Computed values

Q: What does DD-r2SCANH with spin-orbit coupling give for Cs2ZnSiO4 (Cm)?
A: The excess of the least direct gap over the band gap by DD-r2SCANH is 0.04 eV.

Task: estimate the DD-r2SCANH result for KLiP2S6 (P1).
Answer: excess of the least direct gap over the band gap by DD-r2SCANH 0.10 eV

Q: What does DD-r2SCANH with spin-orbit coupling give for HgNiS2 (C2/m)?
A: The excess of the least direct gap over the band gap by DD-r2SCANH is 0.11 eV.

Task: estimate the DD-r2SCANH with spin-orbit coupling result for barium thioaluminate (Cccm).
Answer: excess of the least direct gap over the band gap by DD-r2SCANH 0.00 eV